Simulation summary

## Ag5Al3 [R3m, #160], cadmium replacing silver (site 4 of 5), substituted fraction x = 1/20
MACE-MPA-0 (machine-learned potential) results
substitution energy: 0.1 eV

## AuAg2 [Fddd, #70], gallium replacing gold, substituted fraction x = 1/8
TM results
remark: doubtful: it includes the strain energy of another functional's geometry
substitution energy: -0.2 eV

## CoAg4Al3 [Pmm2, #25], palladium replacing cobalt, substituted fraction x = 1/4
WC results
remark: doubtful: it includes the strain energy of another functional's geometry
substitution energy: -1.3 eV

## Zn3Ta2O8 [C2/c, #15], sulfur replacing oxygen (site 4 of 4), substituted fraction x = 1/16
SevenNet-0 (machine-learned potential) results
substitution energy: 2.8 eV

## γ-CuMoO4, silver replacing copper (site 2 of 3), substituted fraction x = 1/6
r2SCAN meta-GGA results
substitution energy: 1.9 eV

## LiZrPdAl [F-43m, #216], hafnium replacing zirconium, substituted fraction x = 1/8
DFT (PBEsol) results
substitution energy: 0.1 eV

## Sn4Ge2STe5 [P3m1, #156], antimony replacing tellurium (site 5 of 5), substituted fraction x = 1/20
r2SCAN meta-GGA results
substitution energy: 0.5 eV

## SrCo2Al9 [P6/mmm], Fe substituting for Co, 1 in 4
BEEF-vdW results
substitution energy: 0.5 eV

## Mo3S5Se [P3m1, #156], bismuth replacing molybdenum (site 2 of 3), substituted fraction x = 1/12
rVV10 results
remark: doubtful
substitution energy: 5.8 eV

## NaCl-type InTe, ruthenium replacing indium, substituted fraction x = 1/16
HSE06 hybrid DFT results
substitution energy: 0.3 eV

## ScCu4In3O8 [P2/m, #10], phosphorus replacing oxygen (site 2 of 4), substituted fraction x = 1/16
r2SCAN meta-GGA results
substitution energy: 5.0 eV

## C15 TiCr2, zirconium replacing chromium, substituted fraction x = 1/16
r2SCAN+rVV10 results
substitution energy: 1.7 eV

## Ta2CoAl3 [R-3m, #166], tungsten replacing tantalum, substituted fraction x = 1/8
r2SCAN meta-GGA results
substitution energy: 0.4 eV

## Zn2Sn2P3Sb [C2], Bi substituting for Sb, 1 in 4
DFT-LDA results
remark: doubtful: it includes the strain energy of another functional's geometry
substitution energy: 0.4 eV

## Hg4SiSe6 [Cc, #9], germanium replacing silicon, substituted fraction x = 1/4
DFT-LDA results
remark: doubtful: it includes the strain energy of another functional's geometry
substitution energy: 0.8 eV

## ordered Mg0.75Cd0.25Se [P-43m, #215], copper replacing cadmium, substituted fraction x = 1/8
DFT (PBEsol) results
substitution energy: 1.9 eV

## Si4C [C2, #5], phosphorus replacing silicon (site 4 of 5), substituted fraction x = 1/32
DFT (PBEsol) results
substitution energy: 0.9 eV

## L12 TiCo3 [Pm-3m, #221], tin replacing cobalt, substituted fraction x = 1/24
r2SCAN meta-GGA results
remark: doubtful: the cells may differ in a second way, such as a distortion that only some of them made, so their differences needn't come from the stated change
substitution energy: 0.5 eV

## Y12Ni6Sn [Im-3], Ag substituting for Ni, 1 in 12
r2SCAN+rVV10 results
substitution energy: 0.5 eV

## V6IrNi [Pm-3, #200], copper replacing iridium, substituted fraction x = 1/4
DFT-LDA results
remark: doubtful: it includes the strain energy of another functional's geometry
substitution energy: 2.2 eV

## Ba2PtSi [Amm2, #38], rubidium replacing barium (next to 6 Ba, 3 Pt and 4 Si), substituted fraction x = 1/16
DFT-LDA results
remark: doubtful: it includes the strain energy of another functional's geometry
substitution energy: 1.1 eV

## InAlPAs [I212121, #24], tin replacing aluminum, substituted fraction x = 1/8
DFT-LDA results
remark: doubtful: it includes the strain energy of another functional's geometry
substitution energy: 1.8 eV

## Hf4MoC3N2 [R-3m], O substituting for N, 1 in 6
HSE06 hybrid DFT results
remark: doubtful: it includes the strain energy of another functional's geometry
substitution energy: -1.4 eV

## MoNiAs [P-62m], Pb substituting for As (3-fold site), 1 in 9
HSE06 hybrid DFT results
substitution energy: 3.0 eV